Calculated properties

We ran PBE on Sc2HfO5 (space group Cmc21) (on the lattice of Sc2TiO5) and found that its calculated smallest direct gap is 4.842 eV.

We ran HSEsol on Zr3TiO8 (space group Amm2) and found that its calculated smallest direct gap is 4.421 eV.